rev-vdW-DF2 run on adsorbate-free TiC(100), ordered monolayer of the carboxylic acid C7H6O2 (R-COOH → RCOO* + ½ H2, R = phenyl), 3.06 molecules per nm², 2 per cell finished: mean number of adsorbate–substrate bonds = 2 per molecule, avg. bond length, adsorbate O to substrate Ti = 2.05 Å
rev-vdW-DF2 run on clean rutile GeO2(110), ordered monolayer of the carboxylic acid C7H6O2 (R-COOH → RCOO* + H*, R = phenyl, H* on a surface anion), 4.2 molecules per nm², 3 per cell (remark: sensitive to the slab's thickness) finished: mean number of adsorbate–substrate bonds = 1.33 per molecule, avg. bond length, adsorbate O to substrate Ge = 2.00 Å
rev-vdW-DF2 run on clean rutile TiO2(110), ordered monolayer of C6H6O (R-OH → RO* + H*, R = phenyl, H* on a surface anion), 3.49 molecules per nm², 2 per cell (remark: sensitive to the slab's thickness) finished: mean number of adsorbate–substrate bonds = 1 per molecule, avg. bond length, adsorbate O to substrate Ti = 1.84 Å
rev-vdW-DF2 run on (111) face of bare rhodium, ordered monolayer of the thiol C12H10S (R-SH → RS* + ½ H2, R = biphenyl-4-yl), 4.02 molecules per nm², 2 per cell finished: mean number of adsorbate–substrate bonds = 3 per molecule, avg. bond length, adsorbate S to substrate Rh = 2.42 Å
rev-vdW-DF2 run on (111) face of bare silver, ordered monolayer of the phosphonic acid C2H7O3P (R-PO(OH)2 → RPO3H* + ½ H2, R = ethyl), 3.97 molecules per nm², 2 per cell finished: mean number of adsorbate–substrate bonds = 2.5 per molecule, avg. bond length, adsorbate O to substrate Ag = 2.36 Å
rev-vdW-DF2 run on bare ZnO(10-10) in the wurtzite structure, ordered monolayer of the phosphonic acid C6H2F5O3P (R-PO(OH)2 → RPO3H* + H*, R = pentafluorophenyl, H* on a surface anion), 2.39 molecules per nm², 2 per cell (remark: protons moved, so the layer isn't quite the equation's product) finished: mean number of adsorbate–substrate bonds = 2 per molecule, avg. bond length, adsorbate O to substrate Zn = 1.95 Å
rev-vdW-DF2 run on β-Si3N4(0001) with 6.0 OH and 6.0 NH per nm², ordered monolayer of the silanetriol C7H10O3Si (O-H* + R-Si(OH)3 → O-Si(OH)2R* + H2O, R = benzyl), 4 molecules per nm², 2 per cell (remark: the silanes aren't cross-linked) finished: mean number of adsorbate–substrate bonds = 1 per molecule, avg. bond length, adsorbate Si to substrate O = 1.65 Å
rev-vdW-DF2 run on bare CoSi2(111), ending in a Si-Co-Si trilayer, ordered monolayer of the phosphonic acid C6H7O3P (R-PO(OH)2 → RPO3H* + ½ H2, R = phenyl), 3.28 molecules per nm², 2 per cell (remark: a proton has passed between the heads, so the equation gives their average form) finished: mean number of adsorbate–substrate bonds = 1.5 per molecule, avg. bond length, adsorbate O to substrate Si = 1.74 Å
rev-vdW-DF2 run on bare α-Al2O3(0001), ordered monolayer of the phosphonic acid C7H9O3P (R-PO(OH)2 → RPO3H* + H*, R = benzyl, H* on a surface anion), 5.11 molecules per nm², 2 per cell (remark: protons moved, so the layer isn't quite the equation's product; the molecules pull a cation off the surface, and may etch it) finished: mean number of adsorbate–substrate bonds = 3 per molecule, avg. bond length, adsorbate O to substrate Al = 1.86 Å
rev-vdW-DF2 run on bare GaN(10-10), ordered monolayer of the thiol C12H10S (R-SH → RS* + H*, R = biphenyl-4-yl, H* on a surface anion), 4.06 molecules per nm², 2 per cell finished: mean number of adsorbate–substrate bonds = 1.5 per molecule, avg. bond length, adsorbate S to substrate Ga = 2.41 Å
rev-vdW-DF2 run on (111) face of bare gold, ordered monolayer of the sulfonic acid C6H6O3S (R-SO3H → RSO3* + ½ H2, R = phenyl), 3.92 molecules per nm², 2 per cell (remark: without the herringbone reconstruction) finished: mean number of adsorbate–substrate bonds = 3 per molecule, avg. bond length, adsorbate O to substrate Au = 2.38 Å
rev-vdW-DF2 run on bare monoclinic ZrO2(-111), ordered monolayer of the carboxylic acid C13H10O2 (R-COOH → RCOO* + H*, R = biphenyl-4-yl, H* on a surface anion), 2.25 molecules per nm², 1 per cell finished: mean number of adsorbate–substrate bonds = 2 per molecule, avg. bond length, adsorbate O to substrate Zr = 2.23 Å
rev-vdW-DF2 run on (0001) face of bare titanium, ordered monolayer of the thiol C6H6S (R-SH → RS* + ½ H2, R = phenyl), 4.49 molecules per nm², 2 per cell (remark: r2SCAN+rVV10's magnetism here may be an artefact; a ring has leant over, and binds through its carbons; without spin, though the layer may be magnetic) finished: mean number of adsorbate–substrate bonds = 12 per molecule, avg. bond length, adsorbate C to substrate Ti = 2.38 Å, avg. bond length, adsorbate S to substrate Ti = 2.48 Å
rev-vdW-DF2 run on (100) face of bare copper, ordered monolayer of the carboxylic acid C8H8O2 (R-COOH → RCOO* + ½ H2, R = benzyl), 5.26 molecules per nm², 2 per cell finished: mean number of adsorbate–substrate bonds = 2.5 per molecule, avg. bond length, adsorbate O to substrate Cu = 2.03 Å
rev-vdW-DF2 run on bare W(110), ordered monolayer of the phosphonic acid C6H2F5O3P (R-PO(OH)2 → RPO3H* + ½ H2, R = pentafluorophenyl), 3.54 molecules per nm², 2 per cell finished: mean number of adsorbate–substrate bonds = 3 per molecule, avg. bond length, adsorbate O to substrate W = 2.27 Å